First-principles data

compound, space group, functional, volume [Å³ per atom]
Au2Cu8Ge, C2/m, r2SCAN, 14
CoPdNi2, "P-6m2, #187", PBEsol, 12
ordered Hf0.5Zr0.5Ga, "I-4m2, #119", r2SCAN+rVV10, 19
ordered Mn8Si0.5Ge0.5, "C2/m, #12", r2SCAN, 11